DFT results

Within r2SCAN-D4//ωB97X-D3(BJ), the process MgI(g) + e⁻ → Mg(g) + I⁺(g) + 2e⁻ (remark: not checked against measurements) is found to have a thermodynamic threshold energy at 0 K of 12.61 eV.
the gas-phase dissociative electron attachment e⁻ + ZrF2(NMe2) → ZrF(NMe2)⁻ + F was studied in ωB97M-V//ωB97X-D3(BJ) (remark: not checked against measurements), where its thermodynamic threshold energy at 0 K equals 6.29 eV.